According to r2SCAN meta-GGA, the 180° domain wall on (21-30) in wurtzite GaN (an IDB* with a kink every 2½ cells, whose step moves those kinks, at -4% biaxial strain across the polar axis) (remark: not checked against measurements) has a domain wall energy density of 458.4 mJ/m², a ΔE‡ for a one-step displacement of the whole domain wall, per wall area of 292.5 mJ/m² and a polarisation difference between the two domains separated by the wall of 302.3 μC/cm2.